LDA run on Mg6 S2 Se1 Te3 in P-62m (remark: doubtful: it includes the strain energy of another functional's geometry) finished: mixing energy relative to Mg2STe and Mg2SeTe in the P-6m2 structure = -0.087 meV per atom